Computed values

rock-salt tin arsenide (space group Fm3̄m), (110) surface plane
functional: r2SCAN meta-GGA
work function φ: 4.6 eV

Hf₃YC₄ (space group Pm3̄m), (211) surface plane
functional: r2SCAN meta-GGA
work function φ: 2.7 eV

Hf3Ge (space group P42/n), (120) surface
functional: r2SCAN meta-GGA
work function φ: 3.8 eV

W2Re6B (space group P-3m1), (01-13) surface
functional: r2SCAN meta-GGA
work function φ: 5.0 eV

LaIrSb3 (space group Pbcm), (101) surface
functional: r2SCAN meta-GGA
work function φ: 4.2 eV

Mn₄ZnN₅ (space group I4/m), (310) surface plane
functional: r2SCAN meta-GGA
work function φ: 3.8 eV

Sc₃Se₄ (space group Pm3̄m), (110) surface plane
functional: r2SCAN+rVV10
work function φ: 3.8 eV

alpha-Ta2C (space group P-3m1), (01-12) surface
functional: r2SCAN meta-GGA
work function φ: 3.7 eV